Simulation summary

Calculations on Ru GB diffusion, Σ5 (001) twist boundary in fcc Rh with r²SCAN (remark: this method missed its lab check; not relaxed in its magnetic state) yield a segregation energy from its most stable site in bulk Rh (negative if bound) of -0.07 eV.